DFT results

Task: estimate the LDA (VWN) result for ReGe$_2$ (space group I4/mmm, no. 139).
Answer: density of states within about 0.2 eV of the Fermi level 0.519 states/eV per atom and mean Fermi velocity 5.841 10⁵ m/s